ScNi<sub>5</sub> (space group P6/mmm, No. 191), point defect Al<sub>Ni</sub> (6-fold site), 6.67% Al-doped / r2SCAN / N(E) within ~0.4 eV of E<sub>F</sub> 0.863 states/eV per atom / DOS spin polarization near E<sub>F</sub> -32.40 % / largest local spin magnetic moment μ<sub>spin</sub> 0.352 μ_B
Sc<sub>2</sub>TiZnN (space group P4/mmm, No. 123), neutral point defect Va<sub>N</sub>, periodic cell with 30 atoms / HISS / N(E) within ~0.4 eV of E<sub>F</sub> 0.406 states/eV per atom
Ta2Nb4C3N3 (space group P-3m1) / optB88-vdW / N(E) within ~0.4 eV of E<sub>F</sub> 0.323 states/eV per atom
Ca<sub>2</sub>Pt<sub>3</sub>PdGe<sub>4</sub> (space group P-4m2, No. 115), neutral point defect Pd<sub>Pt</sub> (4-fold site), periodic cell with 30 atoms / AM05 / N(E) within ~0.4 eV of E<sub>F</sub> 0.463 states/eV per atom